1. non-crystalline In–Ga–Zn oxide with [In]:[Ga]:[Zn] = 2:3:1, O atom (bonded to 3 In and 1 Zn; 2.85 Å from the defect) at an O vacancy holding one H (charge -1; as H on metal; the missing O was bonded to 1 In and 2 Ga; nearest metals Ga at 2.0 Å, In at 2.1 Å, Ga at 2.2 Å, Ga at 2.6 Å and Ga at 3.4 Å): r2SCAN (remark: such values missed their lab check; a learned potential made the glass; it may ionize in a larger cell; metals trap two of the electrons, and in HSE06 such forms are almost never as stable as charge +1) ¹⁷O quadrupolar coupling constant C_Q -1.16 MHz, asymmetry ηQ of the quadrupole coupling tensor 0.78
2. breaking of the Ta–O bond in the Ta2O5 model compound TaO(OH)2-OTaO(OH)2 by ethanoic acid under aqueous conditions, with 3 extra explicit water molecules and 1 M etchant, route where the new group first attaches to the metal: ωB97M-V/SMD//B3LYP-D4 (remark: this method missed its lab check; includes the metal's uptake of water; the metal may hold too few waters; forms with a further bridge, which can be much lower, were left out) E_elec(PC) rel. to isolated reactants -122.0 kJ mol⁻¹
3. half-monolayer (2×1) phase of O in triply coordinated sites on Mo(110), surface Mo atom (bonded to H, O and 10 Mo, and to C of the adsorbate; 1.1 Å below the adsorbate-free surface's top heavy atom) beside reacted imidazole (split into C3H3N2 (on Mo) and H (on Mo)), at a coverage of 0.89/nm²: RPBE ΔSCF on r2SCAN+rVV10 geometries (remark: its lab check passed, but had no case like this; other products may be lower) molybdenum 3d5/2 electron binding energy below the Fermi level after calibration against a single experimental peak 228.02 eV, Mo 3d5/2 BE shift from the substrate signal 0.12 eV
4. β-Si3N4 (0001) with surface densities of 6.0 nm⁻² for NH2 and 6.0 nm⁻² for NH, Si atom (in Cl4Si2; bonded to Cl and Si, and to 2 N of the surface) of the adsorbed product of the step N-H* + N-Si(SiCl3)Cl2* → (N)2Si(SiCl3)Cl* + HCl (earlier: Si2Cl6 binds at N-H and loses Cl as HCl; SiCl3 = trichlorosilyl), at a coverage of 0.67/nm²: HSE06 ΔSCF on r2SCAN+rVV10 geometries (remark: not checked against measurements; the product may have lower forms) chemical shift ΔEb of the silicon 2p3/2 binding energy relative to silicon bonded to 3 chlorine atoms and to silicon in Si2Cl6 vapour -4.24 eV